Calculated properties

When Cd on Ga's site next to Ge on Ga's site in wurtzite GaN (P63mc) (charge +1, spin 1/2, about C1 symmetry, nucleus: Ga with 4 N at 1.93 to 1.95 Å, 1.95 Å from the atom with the most spin, the lower in isotropic coupling's size of 2 such) is calculated with r2SCAN on HSE06 geometries, the CQ(⁶⁹Ga) is 11.8 MHz and the spin-up minus spin-down electron count in the atom's Voronoi cell is -0.005 electrons.
When a pair made of a H interstitial and a Li substitutional on Ga in β-Ga2O3 (charge +1, spin 1, on the Ga site with 4 O at a mean 1.84 Å, about Cs symmetry, nucleus: Ga with 4 O at 1.82 to 1.85 Å, 3.25 Å from the atom with the most spin) is calculated with hybrid DFT (HSE06), the CQ(⁶⁹Ga) is -18.6 MHz, the ηQ is 0.68, the spin-up minus spin-down electron count in the atom's Voronoi cell is -0.004 electrons, the site-projected net spin of s character (PAW sphere) is -0.002 electrons, the spin-up minus spin-down p occupation in the atom's PAW sphere is -0.004 electrons and the d contribution to the site's PAW-sphere spin magnetisation is 0.002 electrons.